DFT results

HSE06-D3(BJ)//r2SCAN+rVV10 with a ωB97M-V cluster correction predicts that the etch step (*O)3Si(OH) + HF(g) + H2O(g) → (*O)2SiF(OH) + *OH + H2O(g) (HF breaking the Si-O back bond, with H2O as the proton's relay) on a-SiO₂ (1.4 free OH nm⁻²) (Si site with initial Si-O bond lengths of 1.62, 1.63, 1.65 and 1.66 Å, cleavage of the 1.66 Å bond, 1.45 nm² surface cell) (remark: r2SCAN+rVV10 missed its lab check on barriers; one patch of a glass that a learned potential made; one site of one small amorphous model; the surface is metastable, as it has a lower form) has a transition-state energy (relative to the separated reactants) of -0.52 eV and a reverse barrier (from the adsorbed products) of 2.09 eV.